| crystal | symmetry | method | remark | result |
|---|---|---|---|---|
| rhombohedral Co₃RuS₈ | R-3 | DFT-r2SCAN | - | states at the Fermi level 0.31 per eV per atom |
| orthorhombic Fe₅Pt₆Ge | Immm | DFT-r2SCAN | - | elastic constant (C11) 287 GPa; elastic constant (C12) 160 GPa; elastic constant (C13) 190 GPa; elastic constant (C22) 313 GPa; elastic constant (C23) 159 GPa; elastic constant (C33) 279 GPa |
| CdBrF | P21/m | r2SCAN+rVV10 | - | hole density of states mass 3.1 m_e; effective density of valence states at 300 K 1.4e+20 per cm³; distance to the next valence band 0.15 eV |
| triclinic BiTe₂Br₄ | P-1 | r2SCAN+rVV10 | - | hole mass (at 16° from [11−1]) 2.5 m_e; hole mass (at 20° from [011]) 5.3 m_e; hole mass (at 16° from [1−11]) 7.0 m_e |
| Zr2VMo3 | R-3m | DFT-r2SCAN | - | mean Bader basin volume (Zr) 15.1 Å³; mean Bader basin volume (V) 13.8 Å³; mean Bader basin volume (Mo) 20.9 Å³ |
| tetragonal Ti₂Ni₂GaBi | I-42d | DFT-r2SCAN | - | bulk over shear modulus 1.82; longitudinal sound speed 5.28 km/s; transverse sound speed 2.97 km/s; mean sound speed 3.31 km/s; Debye temperature 385 K; minimum lattice thermal conductivity 0.96 W/(m K) |
| hexagonal YNiCu | P-6m2 | DFT-r2SCAN | - | mean Bader charge (Y) 1.70 e; mean Bader charge (Ni) -0.93 e; mean Bader charge (Cu) -0.77 e |
| monoclinic RbCeSiS₄ | P2₁ | r2SCAN+rVV10 | - | electron effective mass 42.00 electron masses |
| tetragonal SrNiAl₄Si₂ | P4/mmm | DFT-r2SCAN | - | volume 17.6 Å³ per atom |
| U2Ti | P6/mmm | DFT-r2SCAN | - | formation energy -0.10 eV per atom |
| Rb2KAgCl4 | Cmcm | r2SCAN+rVV10 | - | formation energy -1.83 eV per atom |
| SrRhAtO6 | P312 | DFT-r2SCAN | - | electron mass (in the ab plane) 4.0 m_e; electron mass (along c) 1.3 m_e |
| Rh3Zn2Ga | P4/mmm | DFT-r2SCAN | - | quadrupole coupling size (Ga) 3.96 MHz; highest NQR line (Ga) 1.98 MHz |
| monoclinic Zn₂V₃O₈ | C2/m | r2SCAN+U | - | field gradient Vzz (Zn) 2.28 ×10²¹ V/m²; field gradient's asymmetry (Zn) 0.43; quadrupole coupling size (Zn) 6.72 MHz; highest NQR line (Zn) 1.95 MHz |
| monoclinic Rb₃TaCl₂F₆ | C2/m | DFT-r2SCAN | - | energy above hull 57 meV/atom; cohesive energy 4.54 eV/atom; density 3.36 g/cm³; formation energy with spin-orbit coupling -3.032 eV/atom |
| AuSn | Fddd | DFT-r2SCAN | elastically unstable | elastic constant (C44) -0.1 GPa; elastic constant (C55) -0.7 GPa; elastic constant (C66) 34.2 GPa |
| monoclinic Tl₃CeBi₂S₆ | C2/m | r2SCAN+rVV10 | - | mean Bader basin volume (Tl) 30.0 Å³; mean Bader basin volume (Ce) 20.5 Å³; mean Bader basin volume (Bi) 22.1 Å³; mean Bader basin volume (S) 28.6 Å³ |
| tetragonal La₅Pd₂As | I4/mcm | DFT-r2SCAN | - | mean Bader charge (La) 1.07 e; mean Bader charge (Pd) -1.77 e; mean Bader charge (As) -1.84 e |
| monoclinic Pb₂PaMoO₆ | C2/m | DFT-HSE06 | - | sizes of the largest moments within atomic spheres (Mo) 1.71 μB |
| hexagonal MgHf₂Zn₆ | P6/mmm | DFT-r2SCAN | - | permittivity at 633 nm (ε1) -2.5; permittivity at 633 nm (ε2) 21 |
| monoclinic CH₈AsN₃O₄ | P2₁/c | r2SCAN+rVV10 | - | calculated least direct gap 4.59 eV |
| Fr5CuPoO2 | P4/mmm | r2SCAN+rVV10 | - | nearest neighbours (Cu–O) 1.79 Å; nearest neighbours (Fr–O) 3.04 Å; nearest neighbours (Fr–Po) 4.06 Å |
| tetragonal Fe₅Co₂ | I4/mmm | DFT-r2SCAN | - | shear modulus 102 GPa; Young's modulus 261 GPa; Poisson ratio 0.28; density 8.20 g/cm³; hydrostatic bulk modulus 195 GPa; universal anisotropy index 0.52 |
| monoclinic MgZn₂V₃O₈ | C2/m | r2SCAN+U | - | bulk over shear modulus 3.71; longitudinal sound speed 7.01 km/s; transverse sound speed 3.12 km/s; mean sound speed 3.52 km/s; Debye temperature 479 K; minimum lattice thermal conductivity 1.5 W/(m K) |
| Rb4NiSbCl12 | Cmmm | r2SCAN+U+rVV10 | - | electron density of states mass 3.8 m_e; effective density of conduction states at 300 K 1.9e+20 per cm³; distance to the next conduction band of its spin 0.51 eV; distance to the conduction bottom of the other spin 0.37 eV; hole mass 4.1 m_e; hole density of states mass 4.5 m_e |
| orthorhombic ScPt₂In | Cmcm | DFT-r2SCAN | - | nearest neighbours (Pt–In) 2.76 Å; nearest neighbours (Sc–Pt) 2.79 Å |
| monoclinic Ca₂O(SO₄) | C2/m | r2SCAN shifted to the HSE06 gap | - | onset of direct absorption at 1 per μm 5.20 eV; calculated onset above band gap 0.22 eV; onset of direct absorption at 10 per μm 7.23 eV; direct absorption at 589 nm 0.00 per μm; efficiency of an ideal solar cell 0.5 μm thick by direct absorption 0.0 % |
| trigonal Ca₃Pd₉AuB₂ | P-3m1 | DFT-r2SCAN | - | mean interband ε2 from 800 to 2500 nm 27 |
| trigonal La₂H₂TeS | P-3m1 | DFT-r2SCAN | - | volume 20.5 Å³ per atom |
| monoclinic SrCa₂Sn₃Te₆ | C2/m | r2SCAN+rVV10 | - | mean Bader basin volume (Sr) 20.2 Å³; mean Bader basin volume (Ca) 15.2 Å³; mean Bader basin volume (Sn) 25.8 Å³; mean Bader basin volume (Te) 45.1 Å³ |
| orthorhombic Ba₂PtIrN₂ | Pmmm | DFT-r2SCAN | - | volume 20.8 Å³ per atom |
| trigonal Hg(ClO₄)₂·6H₂O | P-3m1 | r2SCAN+rVV10 | - | energy above hull 79 meV/atom; cohesive energy 3.15 eV/atom; density 3.03 g/cm³; formation energy with spin-orbit coupling -0.687 eV/atom |